{"formula": "Nb₆PtPd", "sg": "No. 123", "case": "+1% isotropic strain within the (110) plane", "xc": "PBE", "N(E) within ~0.2 eV of E_F [states/eV per atom]": 1.038, "strain energy per atom [meV per atom]": 2.548, "mean in-plane stress (negative in compression) [GPa]": 2.660}
{"formula": "TiNbCu₃", "sg": "No. 107", "case": "+1% isotropic strain within the (001) plane", "xc": "PBEsol", "N(E) within ~0.2 eV of E_F [states/eV per atom]": 0.583, "spin polarisation in the vicinity of the Fermi level [%]": 3.10, "max. atomic spin moment m_s [μ_B]": 0.168, "strain energy per atom [meV per atom]": 1.099, "mean in-plane stress (negative in compression) [GPa]": 1.455}
{"formula": "NbNi₃", "sg": "No. 139", "case": "under 6 GPa", "xc": "PBE", "N(E) within ~0.2 eV of E_F [states/eV per atom]": 0.407, "avg. Fermi velocity v_F [10⁵ m/s]": 4.134}
{"formula": "TaSiC₂", "sg": "No. 156", "xc": "PBEsol", "N(E) within ~0.2 eV of E_F [states/eV per atom]": 0.282}
{"formula": "Pt₂PdNiSi₄", "sg": "No. 6", "case": "+1.5% isotropic strain within the (001) plane", "xc": "r²SCAN", "N(E) within ~0.2 eV of E_F [states/eV per atom]": 0.231}
{"formula": "Mn2CoCuGe2", "sg": "P-6m2", "xc": "PBEsol", "N(E) within ~0.2 eV of E_F [states/eV per atom]": 0.689, "spin polarisation in the vicinity of the Fermi level [%]": -11.48, "max. atomic spin moment m_s [μ_B]": 2.434}
{"formula": "RuNi", "sg": "No. 166", "xc": "PBEsol", "N(E) within ~0.2 eV of E_F [states/eV per atom]": 1.327, "avg. Fermi velocity v_F [10⁵ m/s]": 3.680}
{"formula": "PdCoGeSi", "sg": "No. 6", "xc": "RPBE", "N(E) within ~0.2 eV of E_F [states/eV per atom]": 0.318}
{"formula": "MoReS₂Se₂", "sg": "No. 156", "case": "under 4.5 GPa", "xc": "PBE+D3(BJ)", "N(E) within ~0.2 eV of E_F [states/eV per atom]": 0.412}
{"formula": "CoNiGeSi", "sg": "Pmm2", "case": "-1% biaxial strain in the (100) plane", "xc": "LAK", "remark": "doubtful: the average over energy may be far from the value at the Fermi level itself, and can even change the other way", "N(E) within ~0.2 eV of E_F [states/eV per atom]": 0.530}
{"formula": "LiC", "sg": "No. 194", "xc": "r2SCAN+D3(BJ)", "N(E) within ~0.2 eV of E_F [states/eV per atom]": 0.413, "relative total energy (Immm phase taken as zero) [meV per atom]": 2225}
{"formula": "TaNbCN", "sg": "No. 156", "case": "+1.2% isotropic strain within the (0001) plane", "xc": "PBE", "N(E) within ~0.2 eV of E_F [states/eV per atom]": 0.649, "strain energy per atom [meV per atom]": 2.129, "mean in-plane stress (negative in compression) [GPa]": 2.095}
{"formula": "Li₂Pt", "sg": "No. 194", "xc": "PBEsol", "N(E) within ~0.2 eV of E_F [states/eV per atom]": 0.151, "elastic constant C11 [GPa]": 118.0, "elastic constant C12 [GPa]": 55.86, "elastic constant C13 [GPa]": 17.69, "elastic constant C33 [GPa]": 127.3, "elastic constant C44 [GPa]": -0.83}
{"formula": "CoIrTi₂CuAl₅", "sg": "No. 6", "xc": "revTPSS", "N(E) within ~0.2 eV of E_F [states/eV per atom]": 0.500}
{"formula": "Ta₂Nb₂VC₅", "sg": "No. 44", "xc": "BLYP", "N(E) within ~0.2 eV of E_F [states/eV per atom]": 0.419}
{"formula": "Ta₂VN₃", "sg": "No. 174", "xc": "TPSS", "remark": "doubtful", "N(E) within ~0.2 eV of E_F [states/eV per atom]": 0.181}
{"formula": "TiMoCN", "sg": "No. 160", "xc": "r²SCAN", "N(E) within ~0.2 eV of E_F [states/eV per atom]": 0.371, "avg. Fermi velocity v_F [10⁵ m/s]": 5.471}
{"formula": "Zr₂Cu", "sg": "No. 140", "xc": "PBE", "N(E) within ~0.2 eV of E_F [states/eV per atom]": 1.268}
{"formula": "InGa₃N₃Sb", "sg": "No. 156", "case": "+2% isotropic strain within the (0001) plane", "xc": "LDA", "N(E) within ~0.2 eV of E_F [states/eV per atom]": 0.163}
{"formula": "Ga₂PBi", "sg": "No. 160", "case": "-3% uniaxial strain parallel to [0001]", "xc": "LDA", "N(E) within ~0.2 eV of E_F [states/eV per atom]": 0.105, "strain energy per atom [meV per atom]": 7.327, "longitudinal stress in uniaxial tension (+) or compression (−) [GPa]": -3.266}
{"formula": "Ga₃PAsSb", "sg": "No. 156", "case": "(0001) plane strained biaxially by +1.5%, remaining dimensions unchanged", "xc": "PBEsol", "N(E) within ~0.2 eV of E_F [states/eV per atom]": 0.035, "strain energy per atom [meV per atom]": 4.780, "mean in-plane stress (negative in compression) [GPa]": 2.236}
{"formula": "W3Mo", "sg": "R-3m", "xc": "r²SCAN", "N(E) within ~0.2 eV of E_F [states/eV per atom]": 0.434, "avg. Fermi velocity v_F [10⁵ m/s]": 8.105}
{"formula": "ordered Hf₀.₅Zr₀.₅N", "sg": "No. 164", "case": "in the HfMoN₂ lattice", "xc": "PBEsol", "N(E) within ~0.2 eV of E_F [states/eV per atom]": 0.438, "avg. Fermi velocity v_F [10⁵ m/s]": 5.137}
{"formula": "MnZn", "sg": "No. 221", "experiment": "Mn0.50Zn0.50 (alloy, β1, CsCl type, Pm-3m): ordered moment 3.4 μB (for Mn, canted, total Mn moment, neutron diffraction)", "xc": "PBE", "N(E) within ~0.2 eV of E_F [states/eV per atom]": 0.493, "avg. Fermi velocity v_F [10⁵ m/s]": 3.128, "spin polarisation in the vicinity of the Fermi level [%]": -55.45, "max. atomic spin moment m_s [μ_B]": 2.793}